Calculated properties

Task: estimate the DFT-r2SCAN result for Hg3ZnS4 (space group R3m).
Answer: minimum optical phonon frequency ω_min at the Γ point (imaginary modes negative) 18.08 cm⁻¹